DFT results

- tetragonal copper dialuminide (space group I4/mcm, No. 140), I bound to the Al vacancy, I with 4 Cu and 11 Al neighbors: PBEsol on rescaled r2SCAN geometries (remark: not checked against measurements; the small cell strains the interstitial, raising its energy) binding energy of interstitial I to the vacancy (positive if they attract, without zero-point energy) 3.42 eV, binding energy of interstitial I to the vacancy (positive if they attract, with zero-point energy from r2SCAN) 3.41 eV